evGW0@r²SCAN predicts that C2H2Cl4 (#14) has a calculated lowest direct band-gap energy E_dir of 9.048 eV. LDA predicts that Ca6SO2Cl6 (#162) has a calculated lowest direct band-gap energy E_dir of 3.798 eV. HSE06 predicts that PtSnZrTe6 (#8) (in the unit cell of TiSnPtTe6) has a calculated lowest direct band-gap energy E_dir of 0.880 eV. PBEsol gives CuPt-ordered GaP0.5As0.5 (#160) (1 GPa) a calculated lowest direct band-gap energy E_dir of 1.032 eV. In experiments on GaP0.5As0.5 (alloy, F-43m), the smallest direct gap is 2.04 eV (polycrystal, 1e+17 carriers per cm³, 300 K, electroreflectance). GW (G0W0@r²SCAN) predicts that LiC2S2 (#12) has a calculated lowest direct band-gap energy E_dir of 2.481 eV. HSE06 gives ordered W0.75Mo0.25O3 (#107) (6 GPa) a calculated lowest direct band-gap energy E_dir of 1.512 eV. TPSS gives ordered KTa0.5Nb0.5O3 (#225) a calculated lowest direct band-gap energy E_dir of 1.965 eV. r²SCAN+D3(BJ) gives C4H10N2O2 (#62) (+0.8% biaxial strain parallel to (100)) a calculated lowest direct band-gap energy E_dir of 4.823 eV.